Simulation summary

When a film, in (111) orientation, of titanium(II) hydride (about 8 Å thick, with Cl for the outermost H) is calculated with optB86b-vdW, the work function φ is 3.98 eV.
When Mg on the Bi site (Mg_{Bi}) in a sheet of BiSbSeTe2 (1 in 4) is calculated with DFT (LDA) (remark: doubtful), the work function φ is 5.24 eV.
We ran WC on a film, in (0001) orientation, of AgAu2 (about 14 Å thick ({111} on the underlying cubic axes)) and found that its work function φ is 5.08 eV.
We ran DFT-PBE on CuZrTa(100) surface (I4mm) (8.6 Å film) and found that its work function φ is 3.84 eV.
We ran DFT-PBEsol on an ultrathin sheet of ReMoS4 (under +1.6% of biaxial strain in its plane) and found that its work function φ is 4.49 eV.
When ordered Mg0.6Zn0.4O(100) surface (C2/m) (13.1 Å film) is calculated with PBE+D3(BJ), the work function φ is 5.28 eV.
We ran PBE+D3(BJ) on germanium oxide(001) surface (I41/amd) (6.8 Å film) and found that its work function φ is 6.61 eV. In the lab, GeO2 (rutile, P42/mnm) shows a work function of 5.5 eV.
When a (100) film of TaMo (about 10 Å thick, with W for the outermost Ta) is calculated with vdW-DF-cx (remark: doubtful), the work function φ is 4.16 eV.